DFT results

Q: What does MACE-MPA-0 (machine-learned potential) give for NbTaAgLiO6 in R3, rhombohedral?
A: The shear modulus (Hill average) is 49.56 GPa, the Young's modulus (Hill average) is 127.9 GPa, the elastic constant C11 is 180.5 GPa, the elastic constant C12 is 61.76 GPa, the elastic constant C13 is 63.07 GPa and the elastic constant C33 is 179.4 GPa.

Task: estimate the DFT (PBEsol) result for TlCaF3 in Pm-3m.
Answer: shear modulus (Hill average) 25.37 GPa, Young's modulus (Hill average) 66.34 GPa, elastic constant C11 119.4 GPa, elastic constant C12 26.48 GPa and elastic constant C44 16.51 GPa